[HSE06 + SOC] Cs4Mg3H10 in Cmce, conduction electrons: maximum PF/τ at 300 K = 8.2 ×10¹⁰ W/(m K² s), maximum PF/τ at 600 K = 23 ×10¹⁰ W/(m K² s), maximum PF/τ at 900 K = 36 ×10¹⁰ W/(m K² s)
[r2SCAN + SOC] Si2Te3S in Cm, holes (remark: The undoped crystal's own electrons and holes change the coefficient by 10 μV/K or more up to 10¹⁹ per cm³ at 900 K, and the second set's often at heavier doping and lower temperature too. Those values hang on the gap, and on giving electrons and holes the same relaxation time. r2SCAN usually makes a gap too narrow. HSE06 gives these bands a gap of 1.38 eV): maximum PF/τ at 300 K = 11 ×10¹⁰ W/(m K² s), maximum PF/τ at 600 K = 24 ×10¹⁰ W/(m K² s), maximum PF/τ at 900 K = 28 ×10¹⁰ W/(m K² s)
[r2SCAN+rVV10 and r2SCAN] Ag2WS4 in P-42m: longitudinal piezoelectric e constant maximised over direction = 0.04 C/m2, effective d_33 along the optimum direction = 4.0 pC/N, largest shear piezoelectric strain coefficient = 7.4 pC/N, hydrostatic charge coefficient d_h (absolute value) = 0.0 pC/N, largest longitudinal piezoelectric voltage constant = 83.5 mV m/N, highest thickness coupling coefficient k_t² = 0.1 %
[r2SCAN+U and HSE06] Co3Fe(PO4)4 in Pm: C11 = 143 GPa, C12 = 5.4 GPa, C13 = 66.9 GPa, C22 = 121 GPa, C23 = 1.5 GPa, C33 = 177 GPa
[r2SCAN+rVV10] ordered Ba0.5Sr0.5S in R-3m: u_rms,∥c(Ba, 298 K) = 0.096 Å, rms thermal displacement of Ba atoms normal to the c axis at 298 K = 0.095 Å, u_rms,∥c(Sr, 298 K) = 0.093 Å, rms thermal displacement of Sr atoms normal to the c axis at 298 K = 0.096 Å, u_rms,∥c(S, 298 K) = 0.098 Å, rms thermal displacement of S atoms normal to the c axis at 298 K = 0.098 Å
[r2SCAN+rVV10] InSb2Se in C2/m: atomic volume = 31.2 A^3/atom
[HSE06 + SOC] OsGe2 in C2/m, conduction electrons: S at carrier concentration 1e+18 cm⁻³ and T = 600 K = 87 μV/K, S at carrier concentration 1e+19 cm⁻³ and T = 600 K = -24 μV/K, S at carrier concentration 1e+20 cm⁻³ and T = 600 K = -211 μV/K, S at carrier concentration 1e+21 cm⁻³ and T = 600 K = -83 μV/K
[DFT-r2SCAN] orthorhombic YbF3, at 300 K: wavenumber below which modes carry 50% of the heat in a polycrystal with 100 nm grains = 65 cm⁻¹, wavenumber below which modes carry 90% of the heat in a polycrystal with 100 nm grains = 197 cm⁻¹
[r2SCAN+U] KFeF3 in Cmmm: ΔH_f = -2.78 eV atom⁻¹
[r2SCAN+rVV10 and r2SCAN] Ga2S3 in I41md: largest thickness-shear coupling k² = 0.6 %, maximum e_31,f of a clamped film = 0.15 C/m2, highest figure of merit for piezoelectric energy harvesting = 0.36 GPa
[DFT-r2SCAN] FeCo4Al5 in P4/mmm: u_rms,∥c(Fe, 298 K) = 0.059 Å, rms thermal displacement of Fe atoms normal to the c axis at 298 K = 0.066 Å, u_rms,∥c(Co, 298 K) = 0.060 Å, rms thermal displacement of Co atoms normal to the c axis at 298 K = 0.057 Å, u_rms,∥c(Al, 298 K) = 0.065 Å, rms thermal displacement of Al atoms normal to the c axis at 298 K = 0.061 Å
[r2SCAN+U] Cu2GaCrO4 in P-3m1, at 300 K: intragranular κ_lat along the a axis (grain size 100 nm) = 16 W/m-K, intragrain lattice thermal conductivity along b for a grain size of 100 nm = 16 W/m-K, intragrain lattice thermal conductivity along c for a grain size of 100 nm = 20 W/m-K
[DFT-r2SCAN] double perovskite Sr2TmRuO6: mean vibrational wavenumber of the Sr sublattice = 126 cm⁻¹, mean vibrational wavenumber of the Tm sublattice = 151 cm⁻¹, mean vibrational wavenumber of the Ru sublattice = 274 cm⁻¹, mean vibrational wavenumber of the O sublattice = 398 cm⁻¹
[DFT-r2SCAN] SrCu2GeS4 in P3221 (remark: signs depend on the cell's orientation): r11 (ionic) = -0.60 pm/V, r41 (ionic) = 0.18 pm/V
[DFT-r2SCAN] MgB2C2 in Cmce: vibrational free energy F_vib at T = 50 K = 124 meV/atom, vibrational free energy F_vib at T = 100 K = 123 meV/atom, vibrational free energy F_vib at T = 200 K = 120 meV/atom, vibrational free energy F_vib at T = 298 K = 113 meV/atom, vibrational free energy F_vib at T = 600 K = 66 meV/atom, vibrational free energy F_vib at T = 1000 K = -43 meV/atom
[r2SCAN+rVV10] BaSrGaGeN in P21/m: square root of the a-axis mean-square displacement of Ba at 298 K = 0.090 Å, u_rms(Ba) along b at 298 K = 0.101 Å, u_rms,∥c(Ba, 298 K) = 0.098 Å, square root of the a-axis mean-square displacement of Sr at 298 K = 0.110 Å, u_rms(Sr) along b at 298 K = 0.100 Å, u_rms,∥c(Sr, 298 K) = 0.095 Å
[r2SCAN + SOC] Ag2O3 in Fdd2 (remark: The undoped crystal's own electrons and holes change the coefficient by 10 μV/K or more up to 10¹⁹ per cm³ at 600 K and up to 10²⁰ at 900 K, and the second set's often at heavier doping and lower temperature too. Those values, of which some even have their sign reversed, hang on the gap, and on giving electrons and holes the same relaxation time. r2SCAN usually makes a gap too narrow. HSE06 gives these bands a gap of 1.71 eV): intrinsic conductivity per unit relaxation time (σ/τ) at T = 600 K = 0.021 ×10¹⁸ per Ω m s, intrinsic conductivity per unit relaxation time (σ/τ) at T = 900 K = 0.34 ×10¹⁸ per Ω m s
[DFT-r2SCAN] CsBe2(BO3)F2 in R32, at 300 K: κ_L along a = 4.3 W/m-K, lattice thermal conductivity along the b axis = 4.3 W/m-K, lattice thermal conductivity along the c axis = 1.4 W/m-K
[r2SCAN+rVV10] ordered Ba0.25Ca0.75Se in P63/mmc, at 300 K: 100 × F_cubic/F_harmonic at classical thermal displacements = 18, percentage contribution of four-phonon processes to the scattering of heat-carrying phonons = 9, 100 × κ_C/(κ_P + κ_C) = 4
[DFT-r2SCAN] Cu2CoSiS4 in I-42m: u_rms,∥c(S, 298 K) = 0.085 Å, rms thermal displacement of S atoms normal to the c axis at 298 K = 0.087 Å
[r2SCAN + SOC] CdGa4As4S in R3m, conduction electrons: S at carrier concentration 1e+18 cm⁻³ and T = 900 K = -306 μV/K, S at carrier concentration 1e+19 cm⁻³ and T = 900 K = -152 μV/K
[r2SCAN+rVV10] ordered AgInTe0.5S1.5 in C2: root-mean-square displacement of Ag along one axis at 298 K = 0.196 Å, root-mean-square displacement of In along one axis at 298 K = 0.131 Å, root-mean-square displacement of Te along one axis at 298 K = 0.139 Å, root-mean-square displacement of S along one axis at 298 K = 0.136 Å
[DFT-r2SCAN] GeSiON2 in Cm (remark: signs depend on the cell's orientation): d31 coefficient = -0.1 pC/N, d32 coefficient = -0.9 pC/N, d33 coefficient = 1.2 pC/N, d35 coefficient = 0.0 pC/N
[DFT-r2SCAN] SrSnB2S6 in R-3: frequency of the strongest IR mode = 834 cm⁻¹, highest infrared intensity among the vibrational modes = 3780 km/mol, total IR intensity = 5601 km/mol, highest polar LO phonon frequency = 873 cm⁻¹
[DFT-r2SCAN] Ag2B2SeS3 in C2: Fröhlich α (electrons) = 0.443, electron polaron binding energy E_p = 16 meV, electron-polaron mass m_pol = 0.40 mₑ, Fröhlich electron-phonon coupling parameter for holes = 0.826, hole polaron binding energy = 30 meV, polaron effective mass m_p* (holes) = 1.4 mₑ
[r2SCAN+rVV10] herzenbergite (SnS), at 300 K: median free path ℓ of the phonons that carry heat = 13 nm, median phonon group velocity (heat-carrying modes) = 1.6 km s⁻¹, median relaxation time of heat-carrying phonons = 8.2 ps
[HSE06 + SOC] AuRhS2 in R-3m, valence-band holes: maximum PF/τ at 300 K = 13 ×10¹⁰ W/(m K² s), maximum PF/τ at 600 K = 35 ×10¹⁰ W/(m K² s), maximum PF/τ at 900 K = 64 ×10¹⁰ W/(m K² s)
[r2SCAN + SOC] BaPd2P4 in I4/mmm, conduction electrons (remark: The undoped crystal's own electrons and holes change the coefficient by 10 μV/K or more up to 10²¹ per cm³ at 300 K, up to 10²¹ at 600 K and up to 10²¹ at 900 K, and the second set's often at heavier doping and lower temperature too. Those values, of which some even have their sign reversed, hang on the overlap, and on giving electrons and holes the same relaxation time. r2SCAN can close a real gap. HSE06 gives these bands no gap): S at carrier concentration 1e+18 cm⁻³ and T = 300 K = 23 μV/K, S at carrier concentration 1e+19 cm⁻³ and T = 300 K = 23 μV/K, S at carrier concentration 1e+20 cm⁻³ and T = 300 K = 23 μV/K, S at carrier concentration 1e+21 cm⁻³ and T = 300 K = 13 μV/K
[HSE06 + SOC] CuHg2BS4 in I-4, valence-band holes: S at carrier concentration 1e+18 cm⁻³ and T = 600 K = 711 μV/K, S at carrier concentration 1e+19 cm⁻³ and T = 600 K = 513 μV/K, S at carrier concentration 1e+20 cm⁻³ and T = 600 K = 322 μV/K, S at carrier concentration 1e+21 cm⁻³ and T = 600 K = 161 μV/K
[DFT-r2SCAN] Hf3SnO8 in P2 (remark: signs depend on the cell's orientation): d34 coefficient = -3.8 pC/N, d36 coefficient = 0.9 pC/N
[r2SCAN and r2SCAN+rVV10] ZnIn2Se3S in P1 (remark: signs depend on the cell's orientation): electronic EO coefficient r63^el = -3.09 pm/V, electronic EO coefficient r52^el = -3.10 pm/V, electronic EO coefficient r41^el = -3.10 pm/V, electronic EO coefficient r53^el = 0.26 pm/V, electronic EO coefficient r31^el = 0.29 pm/V, electronic EO coefficient r13^el = 0.06 pm/V
[r2SCAN+rVV10 and r2SCAN] ZnSb2 in P21/c: average LO phonon energy = 17 meV